{"compound": "Li3MgScZrN4", "space_group": "#8", "system": "neutral vacancy on the nitrogen sublattice", "method": "r²SCAN", "change of the net moment by a vacancy [μB]": 0.00}
{"compound": "L12 Mn3Sb", "space_group": "#221", "system": "(111) slab", "method": "r²SCAN", "remark": "on (111), next to Mn", "barrier to splitting adsorbed H2O in r2SCAN [eV]": 0.70, "barrier to splitting gaseous H2O in r2SCAN [eV]": 0.33, "energy of H2O's fragments side by side in r2SCAN [eV]": -2.07, "transition-state energy for splitting H2O in r2SCAN [eV]": 0.33}